First-principles data

- H at the grain boundary of a Σ7 (321)[-111] symmetric tilt bicrystal of fcc Ir, 1.21 solute atoms per nm²: DFT-r2SCAN (remark: this method missed its lab check) segregation energy from its most stable site in bulk Ir (negative if bound) (most stable site) -0.75 eV